VASP (PBEsol, Makov-Payne) run on fourfold F in ZrO2 at Δμ(O) = −2 eV (remark: Fermi level 2 eV below the conduction edge) finished: formation energy (E_form) = -0.213 eV
DFT (r2SCAN) run on cubic perovskite barium tin oxide finished: calculated Eg^dir = 2.04 eV; vs experiment: smallest direct gap 3.5 eV (single crystal, onset of direct absorption, approximate, ellipsometry)
DFT (r2SCAN) run on MgZrIr2Sb2 (space group P-4m2) finished: formation energy = -0.75 eV per atom
DFT (r2SCAN) run on C14 Laves phase Mg2Cu3Si finished: V/N = 13.9 A^3/atom
DFT (r2SCAN) run on AlWO4F (space group C2/c) finished: V/N = 13.4 A^3/atom
DFT (r2SCAN) run on B4AsP3 (space group P3m1) finished: bulk modulus K = 162 GPa
DFT (r2SCAN) run on SrHfS2 (space group P63/mmc), (10-11)-oriented surface finished: surface formation energy = 0.92 J m⁻²
DFT (r2SCAN) run on brannerite-type zinc metavanadate finished: density = 4.36 g/cm^3, formation energy with respect to competing phases = 1 meV/atom, E_coh = 5.43 eV per atom; vs experiment: ZnV2O6 (C2): density 4350 kg/m³
r²SCAN+rVV10 run on TlTcO4 (space group I41/a) finished: magnetic moment per atom = 0.00 μB/atom
VASP (PBEsol with hybrid band edges) run on GaSb, doped with 10^20.25 cm⁻³ Zn, grown at 700 °C with anion share 0.8 finished: log₁₀ of the free-hole density nh in cm⁻³ = 20.25, EA − EV = 0.0107 eV, μ − μ_sat = -0.122 eV
r²SCAN+rVV10 run on Ba2La2CuGa3 (space group Pmm2) finished: formation energy = -0.42 eV per atom
Our DFT code (PBEsol) run on SiC: 4H-SiC with 1 O added, and 2 C and 1 Si removed, in charge state +2, structure 47796c finished: E − E_initial = -2.82 eV
r²SCAN+rVV10 run on Cs3YBi2 (space group Ibam) finished: magnetic moment per atom = 0.00 μB/atom
r²SCAN+U, scaled to measurement run on InAlO3 (space group R3m) finished: r2SCAN+U photon energy of the ²E_g → ⁴A_2g line of tetravalent manganese = 1.95 eV
VASP (PBE) run on Pb solute in Ag under −1.5 GPa at T = 500 °C (remark: positive pressure is hydrostatic tension) finished: impurity–vacancy exchange barrier = 0.308 eV, pre-exponential frequency factor = 1.41 THz, Ea for solute diffusion = 1.34 eV, log₁₀ solute diffusivity (cm²/s) = -10.70
hybrid DFT (HSE06) run on Ba4ZnO2N2 (space group I4/mmm) finished: calculated bandgap energy = 1.33 eV
DFT (r2SCAN) run on Ca6GaSbO2 (space group Fm-3m) finished: V/N = 21.8 A^3/atom
HSE06 defect energies with mass action run on WS2, doped with 10^20.7 cm⁻³ Nb, grown at 1000 °C with anion share 0.85 finished: log₁₀ of the free-hole density nh in cm⁻³ = 20.70, log₁₀ of the solute saturation concentration in cm⁻³ = 20.61, μ − μ_sat = 0.0622 eV
DFT (r2SCAN) run on Ge: germanium with 3 O added, structure 6ac2f8 finished: E − E_initial = -4.95 eV
DFT (r2SCAN) run on BaNiSn3 (space group I4mm) finished: density = 7.16 g/cm^3, formation energy with respect to competing phases = 10 meV/atom, E_coh = 3.79 eV per atom, electronic density of states at the Fermi level N(EF) = 0.38 per eV per atom
the study of a defect (r²SCAN+rVV10, against HSE06's band edges, with one trapped carrier's self-interaction removed) run on PbGeS3 (space group P21/c), P at the S position finished: formation energy of the defect with the Fermi level at mid-gap, under growth conditions that favour it = 0.64 eV
hybrid DFT (HSE06) run on Be2TeSe (space group R3m) finished: calculated bandgap energy = 2.49 eV
DFT-PBE run on LiBa2MgSi2 (space group P-4m2) finished: calculated bandgap energy = 0.00 eV
DFT-PBE run on surface with H-Si-O-Si-Br dimer units at a strain of +2% finished: E_strain + E_steric = 0.07 eV per dimer, ionization energy EI = 5.21 eV
hybrid DFT (HSE06) run on Ac2O2(SO4) (space group C2/c) finished: calculated bandgap energy = 6.27 eV
r²SCAN+rVV10 run on bismuth telluride chloride (space group P63mc) finished: density = 6.23 g/cm^3, formation energy with respect to competing phases = -27 meV/atom, E_coh = 2.84 eV per atom
DFT (r2SCAN) run on LuIr2B2 (space group Fddd) finished: formation energy = -0.79 eV per atom
DFT (r2SCAN) run on NiPtF6 (space group R-3) finished: maximum atomic magnetic moment μ_max = 1.70 μB, volume magnetization μ0M = 0.25 T, E(lowest non-FM order) − E(FM) = 2 meV per magnetic atom; vs experiment: saturation moment per atom 0.136 μB (LiSbF6 type, 4.2 K, magnetization vs 1/H)
r²SCAN+rVV10 run on Zr2N2Se (space group P63/mmc) finished: formation energy = -1.95 eV per atom
r²SCAN+rVV10 run on Hf2Te (space group C2/m) finished: density = 11.32 g/cm^3, formation energy with respect to competing phases = 11 meV/atom, E_coh = 5.87 eV per atom, electronic density of states at the Fermi level N(EF) = 0.61 per eV per atom
DFT (r2SCAN) run on LaUS2 (space group R-3m) finished: V/N = 23.9 A^3/atom
vdW-DF3-opt2 run on La2BiBr2 (space group R-3m) finished: E_exf = 13.3 meV/Å²